Computed values

ZnAlAsTe (R3m), temperature: 300
functional: r2SCAN+rVV10
lattice thermal conductivity along the most conductive direction at room temperature (BTE, r2SCAN): 24.44 W/mK
κL (avg., isotopically pure, 300 K, r2SCAN-BTE): 23.63 W/mK
four-phonon scattering fraction for heat-carrying modes at room temperature from the Boltzmann transport equation with r2SCAN: 14.4 %
κ-weighted median phonon MFP (r2SCAN, BTE, 300 K): 119.3 nm
lattice contribution to the thermal conductivity along a at room temperature (Boltzmann transport, r2SCAN functional): 24.44 W/mK
κL along b at room temperature (r2SCAN, phonon BTE): 24.44 W/mK

GaZn2SbO6 (R3)
functional: HSE06
theoretical smallest direct gap: 3.48 eV
density ρ: 6.66 g/cm^3
formation energy with respect to competing phases: 51 meV atom⁻¹

ZrPo2Te3 (Cmcm)
functional: r2SCAN+D4
shear modulus G: 10 GPa
elastic modulus (E): 26 GPa

Be2FeSi (F-43m)
functional: r²SCAN
volume per atom: 9.6 Å³/atom